Simulation summary

DFT-r2SCAN run on Ga16Rh3Y4 (#123) finished: imaginary part of the dielectric constant due to interband transitions at 3 eV = 18, imaginary part of the dielectric constant due to interband transitions at 5 eV = 9.2
r²SCAN+rVV10 run on Mg5Te4S (#119) finished: density of states effective mass for electrons = 0.29 m₀, effective DOS N_c (T = 300 K) = 3.9e+18 cm^-3, energy separation to the next conduction band = 0.60 eV, effective mass of a hole (m*_h) = 1.0 m₀, hole DOS mass m_dh = 3.1 m₀, effective valence band density of states (300 K) = 1.4e+20 cm^-3